Simulation summary

crystal; symmetry; system; method; remark; highest zone-center phonon [cm⁻¹]
orthorhombic Ta2O5; Cmmm, orthorhombic; started as P2/m; PBEsol; without LO-TO splitting; 855